formula & symmetry & case & functional & remark & calculated lowest direct bandgap [eV] \\
\hline
C14N2H6SeS & P1 & at 3 GPa & rVV10 & - & 1.691 \\
Ga7AlTe2Se6 & P3m1 & at 4 GPa & mBEEF & - & 1.377 \\
BiIn5S2Te7 & Cm & - & rVV10 & doubtful: the gap is so narrow that the bands may be crossed or inverted & 0.254 \\
HgB2GeO6 & R-3 & - & HSE06 & - & 4.099 \\